DFT results

r2SCAN+rVV10 shifted to the HSE06 gap gives Li2Ca2BiSb in P-6m2 a calculated offset of the absorption onset above the band gap of 0.80 eV, a direct absorption edge (α = 10 μm⁻¹) of 2.38 eV, an α_direct at λ = 589 nm of 4.1 per μm and a limiting efficiency of a 0.5-micrometre-thick solar cell based on the direct absorption spectrum of 11.3 %.